Formula; Space group; System; Functional; Remark; Result
polar tetragonal (P4mm) PbZr0.5Ti0.5O3(001) slab between the (001) faces of two short-circuited vanadium electrodes; -; 16 cation planes thick, ending in (Zr,Ti)O2 below and PbO above, ordered alloy, bcc V strained to fit the film, single domain; PBEsol on r²SCAN+rVV10 geometries; "not checked against measurements; the electrode is strained by up to 5.3%; a band edge is near the Fermi level in r2SCAN+rVV10, so carriers may spill into the film; an interface reacted; carriers spilled into the film in r2SCAN+rVV10, so barriers and fields reflect a pinned band edge, not the interface; such voltages were far off in lab checks, mostly with the wrong sign"; built-in voltage (top electron barrier minus bottom, at zero displacement field) 0.95 V
hexagonal MoP; #187; interstitial vanadium diffusion; r2SCAN meta-GGA; not checked against measurements; "migration barrier (along [001]) 0.85 eV; migration barrier (in all three dimensions) 1.52 eV; solution energy at the highest saddle (against bulk V) 5.88 eV"